{"formula": "Ia-3 In2O3 with 9.5×10²⁰ S atoms/cm³ occupying 2.08% of the O positions", "case": "non-SOC calculation, ordered array of neutral impurities, host at its undoped r2SCAN lattice constants", "xc": "TASK on r²SCAN geometries", "remark": "not checked against measurements", "shift of the valence band edge on doping (aligned at the host's cores) [eV]": 0.008, "spectral weight kept by the valence band edge [%]": 97, "share of the valence band edge on S [%]": 7.8, "shift of the conduction band edge on doping (aligned at the host's cores) [eV]": 0.076, "spectral weight kept by the conduction band edge [%]": 98, "share of the conduction band edge on S [%]": 1.1}
{"formula": "MgZnO2 (Pmc21) with 6.25% of the Zn sites occupied by In (1.3×10²¹ cm⁻³)", "case": "ordered alloy, neutral dopants in a periodic supercell, undoped r2SCAN lattice parameters, without SOC", "xc": "HSE06 on r²SCAN geometries", "remark": "not checked against measurements", "shift of the valence band edge on doping (aligned at the host's cores) [eV]": -0.051, "spectral weight kept by the valence band edge [%]": 95, "share of the valence band edge on In [%]": 0.1, "shift of the conduction band edge on doping (aligned at the host's cores) [eV]": -0.380, "spectral weight kept by the conduction band edge [%]": 96, "share of the conduction band edge on In [%]": 11}
{"formula": "Be-substituted SiGe (F-43m, Ge-site dopant fraction 6.25%, dopant concentration 1.5×10²¹ cm⁻³)", "case": "ordered alloy, neutral dopants in a periodic supercell, undoped r2SCAN lattice parameters, without SOC", "xc": "TASK on r²SCAN geometries", "remark": "not checked against measurements", "shift of the valence band edge on doping (aligned at the host's cores) [eV]": 0.326, "spectral weight kept by the valence band edge [%]": 95, "share of the valence band edge on Be [%]": 4.9, "shift of the conduction band edge on doping (aligned at the host's cores) [eV]": 0.165, "spectral weight kept by the conduction band edge [%]": 97, "share of the conduction band edge on Be [%]": 0.5}
{"formula": "heavily doped GaSb (F-43m) with 1.56% substitution of Ga by Be ([Be] = 2.7×10²⁰ cm⁻³)", "case": "ordered neutral dopants, r2SCAN+rVV10 lattice parameters of the pristine host, spin-orbit coupling neglected", "xc": "LAK on r²SCAN geometries", "remark": "not checked against measurements", "shift of the valence band edge on doping (aligned at the host's cores) [eV]": 0.027, "spectral weight kept by the valence band edge [%]": 99, "share of the valence band edge on Be [%]": 0.3, "shift of the conduction band edge on doping (aligned at the host's cores) [eV]": 0.033, "spectral weight kept by the conduction band edge [%]": 98, "share of the conduction band edge on Be [%]": 0.2}
{"formula": "heavily doped InSb (F-43m) with 6.25% substitution of Sb by C ([C] = 9.0×10²⁰ cm⁻³)", "case": "ordered neutral dopants, r2SCAN+rVV10 lattice parameters of the pristine host, spin-orbit coupling neglected", "xc": "LAK on r²SCAN geometries", "remark": "not checked against measurements; the doped cell's gap is inverted", "shift of the valence band edge on doping (aligned at the host's cores) [eV]": 0.027, "spectral weight kept by the valence band edge [%]": 93, "share of the valence band edge on C [%]": 2.5, "shift of the conduction band edge on doping (aligned at the host's cores) [eV]": -0.342, "spectral weight kept by the conduction band edge [%]": 87, "share of the conduction band edge on C [%]": 4.2}
{"formula": "2H-WSe2 (P63/mmc) with Sb on 2.08% of the Se sites (6.7×10²⁰ cm⁻³)", "case": "bulk layered crystal, periodic array of neutral dopants, at the undoped r2SCAN+rVV10 lattice, no spin-orbit coupling", "xc": "TASK on r²SCAN+rVV10 geometries", "remark": "not checked against measurements", "shift of the valence band edge on doping (aligned at the host's cores) [eV]": 0.067, "spectral weight kept by the valence band edge [%]": 97, "share of the valence band edge on Sb [%]": 2.7, "shift of the conduction band edge on doping (aligned at the host's cores) [eV]": 0.016, "spectral weight kept by the conduction band edge [%]": 98, "share of the conduction band edge on Sb [%]": 0.4}
{"formula": "Zn2SnO4 (P4122) doped with 1.5×10^21 cm^-3 Si on Zn sites (6.25% substitution)", "case": "periodic supercell, dopant charge state q = 0, site next to 4 O, undoped r2SCAN cell parameters, site point group 2, SOC not included", "xc": "TASK on r²SCAN geometries", "remark": "not checked against measurements; another form is close in energy, and other methods may prefer it", "shift of the valence band edge on doping (aligned at the host's cores) [eV]": -0.086, "spectral weight kept by the valence band edge [%]": 86, "share of the valence band edge on Si [%]": 0.0, "shift of the conduction band edge on doping (aligned at the host's cores) [eV]": -0.297, "spectral weight kept by the conduction band edge [%]": 96, "share of the conduction band edge on Si [%]": 1.5}
{"formula": "C2/m β-Ga2O3 with 1.67% Bi substitution on the Ga sublattice (6.3×10²⁰ dopants/cm³)", "case": "charge-neutral periodic doping, site bonded to 6 oxygen atoms, cell fixed to the undoped r2SCAN lattice, no spin-orbit interaction", "xc": "LAK on r²SCAN geometries", "remark": "not checked against measurements", "shift of the valence band edge on doping (aligned at the host's cores) [eV]": -0.005, "spectral weight kept by the valence band edge [%]": 97, "share of the valence band edge on Bi [%]": 0.1, "shift of the conduction band edge on doping (aligned at the host's cores) [eV]": 0.169, "spectral weight kept by the conduction band edge [%]": 87, "share of the conduction band edge on Bi [%]": 2.1}
{"formula": "Tl-substituted InP (F-43m, In-site dopant fraction 6.25%, dopant concentration 1.2×10²¹ cm⁻³)", "case": "ordered neutral dopants, r2SCAN+rVV10 lattice parameters of the pristine host, spin-orbit coupling neglected", "xc": "HSE06 on r²SCAN geometries", "remark": "not checked against measurements", "shift of the valence band edge on doping (aligned at the host's cores) [eV]": 0.031, "spectral weight kept by the valence band edge [%]": 99, "share of the valence band edge on Tl [%]": 2.0, "shift of the conduction band edge on doping (aligned at the host's cores) [eV]": -0.079, "spectral weight kept by the conduction band edge [%]": 98, "share of the conduction band edge on Tl [%]": 5.2}
{"formula": "α-Ga2O3 (R-3c) with Ge on 3.12% of the Ga sites (1.3×10²¹ cm⁻³)", "case": "periodic array of neutral dopants, at the undoped r2SCAN lattice, no spin-orbit coupling", "xc": "HSE06 on r²SCAN geometries", "remark": "not checked against measurements", "shift of the valence band edge on doping (aligned at the host's cores) [eV]": -0.040, "spectral weight kept by the valence band edge [%]": 98, "share of the valence band edge on Ge [%]": 0.0, "shift of the conduction band edge on doping (aligned at the host's cores) [eV]": -0.260, "spectral weight kept by the conduction band edge [%]": 98, "share of the conduction band edge on Ge [%]": 3.9}
{"formula": "Zn2SnO4 (P4122) with substitutional Ta_Sn on 6.25% of Sn sites, 7.7×10²⁰ /cm³", "case": "non-SOC calculation, ordered array of neutral impurities, host at its undoped r2SCAN lattice constants", "xc": "r²SCAN", "remark": "not checked against measurements", "shift of the valence band edge on doping (aligned at the host's cores) [eV]": -0.032, "spectral weight kept by the valence band edge [%]": 97, "share of the valence band edge on Ta [%]": 0.0, "shift of the conduction band edge on doping (aligned at the host's cores) [eV]": 0.036, "spectral weight kept by the conduction band edge [%]": 98, "share of the conduction band edge on Ta [%]": 0.5}
{"formula": "MgZnO2 (Pmc21) with Sb on 3.12% of the Mg sites (6.6×10²⁰ cm⁻³)", "case": "ordered alloy, periodic array of neutral dopants, at the undoped r2SCAN lattice, no spin-orbit coupling", "xc": "TASK on r²SCAN geometries", "remark": "not checked against measurements", "shift of the valence band edge on doping (aligned at the host's cores) [eV]": 0.004, "spectral weight kept by the valence band edge [%]": 91, "share of the valence band edge on Sb [%]": 0.0, "shift of the conduction band edge on doping (aligned at the host's cores) [eV]": 0.077, "spectral weight kept by the conduction band edge [%]": 92, "share of the conduction band edge on Sb [%]": 3.5}
{"formula": "InGaZnO4 (R3m) with [Tl_Ga] = 7.7×10²⁰ cm⁻³ (6.25% of all Ga sites)", "case": "layered Ga/Zn ordering, periodically repeated neutral impurities, r2SCAN lattice of the pure host crystal, spin-orbit coupling not included", "xc": "LAK on r²SCAN geometries", "remark": "not checked against measurements", "shift of the valence band edge on doping (aligned at the host's cores) [eV]": 0.017, "spectral weight kept by the valence band edge [%]": 97, "share of the valence band edge on Tl [%]": 0.1, "shift of the conduction band edge on doping (aligned at the host's cores) [eV]": -0.111, "spectral weight kept by the conduction band edge [%]": 97, "share of the conduction band edge on Tl [%]": 6.5}
{"formula": "heavily Bi-doped Si3Ge (P-4m2) with 0.521% substitution on the Si sublattice (1.9×10²⁰ cm⁻³)", "case": "ordered (non-random) alloy, ordered array of neutral dopants, site adjacent to 2 Si and 2 Ge atoms, undoped-host r2SCAN cell, site point group C2v, SOC off", "xc": "r²SCAN", "remark": "not checked against measurements; another form is close in energy, and other methods may prefer it", "shift of the valence band edge on doping (aligned at the host's cores) [eV]": -0.008, "spectral weight kept by the valence band edge [%]": 99, "share of the valence band edge on Bi [%]": 0.5, "shift of the conduction band edge on doping (aligned at the host's cores) [eV]": -0.017, "spectral weight kept by the conduction band edge [%]": 99, "share of the conduction band edge on Bi [%]": 0.6}
{"formula": "4H-SiC (P63mc) doped with sulfur to 3.0×10²¹ cm⁻³ (6.25% of the carbon sites)", "case": "uncharged dopants in a regular array, each on a hexagonal site next to 4 silicon atoms, r2SCAN lattice as before doping, 3m symmetry at the dopant, SOC ignored", "xc": "HSE06 on r²SCAN geometries", "remark": "not checked against measurements; the structure may be peculiar to so small a cell; another form is close in energy, and other methods may prefer it", "shift of the valence band edge on doping (aligned at the host's cores) [eV]": -0.090, "spectral weight kept by the valence band edge [%]": 95, "share of the valence band edge on S [%]": 14}
{"formula": "BP (F-43m) with C on 3.12% of the B sites (1.3×10²¹ cm⁻³)", "case": "periodic array of neutral dopants, at the undoped r2SCAN lattice, no spin-orbit coupling", "xc": "LAK on r²SCAN geometries", "remark": "not checked against measurements", "shift of the valence band edge on doping (aligned at the host's cores) [eV]": -0.078, "spectral weight kept by the valence band edge [%]": 98, "share of the valence band edge on C [%]": 1.1, "shift of the conduction band edge on doping (aligned at the host's cores) [eV]": -0.130, "spectral weight kept by the conduction band edge [%]": 93, "share of the conduction band edge on C [%]": 4.2}
{"formula": "P-4m2 InAlP2 doped with 1.4×10²¹ cm⁻³ Cd (12.5% of the In sites)", "case": "ordered alloy, neutral dopants in a periodic supercell, undoped r2SCAN lattice parameters, without SOC", "xc": "HSE06 on r²SCAN geometries", "remark": "not checked against measurements", "shift of the valence band edge on doping (aligned at the host's cores) [eV]": 0.172, "spectral weight kept by the valence band edge [%]": 93, "share of the valence band edge on Cd [%]": 4.9, "shift of the conduction band edge on doping (aligned at the host's cores) [eV]": 0.097, "spectral weight kept by the conduction band edge [%]": 99, "share of the conduction band edge on Cd [%]": 3.2}
{"formula": "carbon-doped c-BN (F-43m) (C on 3.12% of N sites, 2.7×10²¹ C atoms per cm³)", "case": "neutral impurities periodically arranged on sites of -43m symmetry, undoped crystal's r2SCAN cell dimensions, no spin-orbit interaction", "xc": "r²SCAN", "remark": "not checked against measurements; another form is close in energy, and other methods may prefer it", "shift of the valence band edge on doping (aligned at the host's cores) [eV]": 0.360, "spectral weight kept by the valence band edge [%]": 85, "share of the valence band edge on C [%]": 11, "shift of the conduction band edge on doping (aligned at the host's cores) [eV]": 0.117, "spectral weight kept by the conduction band edge [%]": 99, "share of the conduction band edge on C [%]": 0.9}
{"formula": "heavily doped InP (F-43m) with 1.56% substitution of In by Ga ([Ga] = 3.1×10²⁰ cm⁻³)", "case": "ordered neutral dopants, r2SCAN+rVV10 lattice parameters of the pristine host, spin-orbit coupling neglected", "xc": "r²SCAN", "remark": "not checked against measurements", "shift of the valence band edge on doping (aligned at the host's cores) [eV]": -0.004, "spectral weight kept by the valence band edge [%]": 100, "share of the valence band edge on Ga [%]": 0.2, "shift of the conduction band edge on doping (aligned at the host's cores) [eV]": -0.017, "spectral weight kept by the conduction band edge [%]": 99, "share of the conduction band edge on Ga [%]": 1.1}
{"formula": "F_O-doped cubic SrTiO3 (Pm-3m) at 1.23% O-site occupancy (6.2×10^20 cm^-3)", "case": "non-SOC calculation, ordered array of neutral impurities, host at its undoped r2SCAN lattice constants", "xc": "LAK on r²SCAN geometries", "remark": "not checked against measurements; forms that distort the whole host were lower", "shift of the valence band edge on doping (aligned at the host's cores) [eV]": -0.037, "spectral weight kept by the valence band edge [%]": 98, "share of the valence band edge on F [%]": 0.1, "shift of the conduction band edge on doping (aligned at the host's cores) [eV]": 0.042, "spectral weight kept by the conduction band edge [%]": 99, "share of the conduction band edge on F [%]": 0.0}
{"formula": "γ-InSe (R3m) with Sn on 3.12% of the In sites (5.3×10²⁰ cm⁻³)", "case": "bulk layered crystal, periodic array of neutral dopants, site beside 3 Se and 1 In (in its layer's upper half, along z), at the undoped r2SCAN+rVV10 lattice, site symmetry m, no spin-orbit coupling", "xc": "TASK on r²SCAN+rVV10 geometries", "remark": "not checked against measurements; another form is close in energy, and other methods may prefer it", "shift of the valence band edge on doping (aligned at the host's cores) [eV]": -0.020, "spectral weight kept by the valence band edge [%]": 98, "share of the valence band edge on Sn [%]": 0.6, "spin splitting of the valence band edge (minority minus majority) [eV]": 0.013}